Simulation summary

According to GGA-PBE, AlGa<sub>6</sub>InP<sub>8</sub> (space group Pm) (-1.6% uniaxial strain along [010]) has a CBM effective mass of 0.12 m₀.
At the rev-vdW-DF2 level, InN<sub>2</sub>Y (space group R-3m) (on the lattice of ScInN2) shows a CBM effective mass of 0.34 m₀.
According to TASK, ZrPtS4 (space group P2/m) has a CBM effective mass of 0.47 m₀.
At the GFN1-xTB (tight binding) level, tungsten triselenide (space group P4/ncc) (-1.5% biaxial strain in the (001) plane) (remark: doubtful: it relaxed to a cell whose proportions differ from the given one's by over 8%) shows a CBM effective mass of 0.93 m₀.